DFT results

GaInCu2S4 [I-42m, tetragonal] | derived from r2SCAN and from AFQMC on cohesion (with the RPA's size correction) | AFQMC cohesive energy density: 0.193 eV/Å³
wurtzite BeO [P63mc] | derived from r2SCAN and from AFQMC on cohesion (with the RPA's size correction) | AFQMC cohesive energy density: 0.903 eV/Å³